Calculated properties

t-ZrO2 (101) slab in vacuum (P42/nmc, 6 cation layers), indexed on a 3.6 × 3.6 × 5.2 Å cell, bare, doped with 1 Ta for Zr and 1 N for O per 45 Å² cell, dopants in the middle layers by r²SCAN+rVV10 (remark: not checked against measurements) => average effective coordination number of Ta 4.5, avg. bond length (Ta) 1.968 angstrom, avg. Ta partial charge (Bader) 2.84 e, mean cation coordination number of N 4, avg. bond length (N) 2.170 angstrom, avg. N partial charge (Bader) -1.61 e